Simulation summary

Within SevenNet-l3i5 (machine-learned potential), Ca<sub>2</sub>Sr<sub>2</sub>CdO<sub>5</sub> [Cm] is found to have a shear modulus (VRH average) of 50.28 GPa, a Hill Young's modulus E<sub>H</sub> of 127.8 GPa, a maximum zone-centre vibrational frequency of the computational cell of 438.9 cm⁻¹, a mixing enthalpy with respect to C2/m CdSr<sub>4</sub>O<sub>5</sub> and C2/m CdCa<sub>4</sub>O<sub>5</sub> of 18.07 meV per atom, a Hill-averaged Poisson ratio of 0.271 and a v<sub>L</sub> (polycrystal) of 5.759 km/s.

Within DFT (PBEsol), a Sn atom occupying a Ga lattice site in GaAg<sub>4</sub>Au [Amm2] (1 in 6) is found to have a substitution energy E<sub>sub</sub> of 0.19 eV.

PtCo<sub>2</sub>Fe<sub>9</sub> [P4/mmm] was studied in DFT (r2SCAN), where its cell parameter a equals 4.083 Å and its cell length c equals 8.638 Å.

Within DFT (r2SCAN), a Ga atom occupying a Sn lattice site in Sn<sub>2</sub>AgPd<sub>2</sub> [P-3m1] (1 in 12) is found to have a density of states within about 0.4 eV of the Fermi energy of 0.298 states/eV per atom.

The (101) surface of Al8Si [I4/mmm] (14.4 Å film) was studied in HSE12 (remark: doubtful), where its density of states within about 0.2 eV of the Fermi energy equals 0.373 states/eV per atom.

Within DFT (r2SCAN), a neutral Mg vacancy defect in GaPd<sub>2</sub>Mg [P6<sub>3</sub>/mmc] (32-atom cell) is found to have a density of states within about 0.4 eV of the Fermi energy of 0.368 states/eV per atom.

Zn<sub>2</sub>HgSeTe<sub>2</sub> [I-4m2] was studied in PBE0@PBE, where its calculated width of the largest electronic gap close to E<sub>F</sub> equals 1.671 eV and its calculated highest occupied to lowest unoccupied eigenvalue gap equals 1.671 eV.

a (11-20)-oriented NiPt<sub>2</sub>Si<sub>4</sub> surface [R-3m] (5.7 Å film) was studied in hybrid DFT (HSE06), where its calculated energy band gap equals 0.00 eV.